Calculated properties

Calculations on Hf2Ti3CN4 (C2/m) (+3% biaxial strain in the (100) plane) with LDA yield a longest N bond length in the first coordination shell of 2.265 Å and an out-of-plane strain normal to (100) of -1.372 %. With PBE, we obtain for Zr4CN3 (Cmmm) a longest N bond length in the first coordination shell of 2.331 Å.